diamond cubic Si (Fd-3m), B on Si's site next to interstitial Co by DFT-HSE06 (remark: shallow levels aren't counted) → charge state with the lowest formation energy at every EF in the gap 0 e
rutile GeO2 (P42/mnm), interstitial H by DFT-HSE06 (remark: shallow levels aren't counted) → charge state with the lowest formation energy at every EF in the gap 1 e